Calculated properties

Task: estimate the r²SCAN+rVV10 result for SiCN:H glass (46 at.% Si, 14 at.% C, 13 at.% N and 27 at.% H, mass density 2.032 g cm⁻³) (remark: a learned potential made the glass).
Answer: mean Born charge (C) -2.47 e, mean Born charge (H) -0.47 e, mean Born charge (N) -2.70 e and mean Born charge (Si) 1.79 e

Task: estimate the r²SCAN+rVV10 result for Si19.2Y10.8La6.1O63.8 glass (remark: a learned potential made the glass).
Answer: mean Born charge (La) 3.97 e, mean Born charge (O) -1.96 e, mean Born charge (Si) 3.16 e and mean Born charge (Y) 3.69 e